Simulation summary

Pb3GeSn2S2Se4 [#38]; r2SCAN (remark: doubtful: the cell and its end members may not have kept one structure); energy of mixing from Pb2SnSSe2 and Ge2SnSSe2 in the I4mm structure: 1.505 meV/atom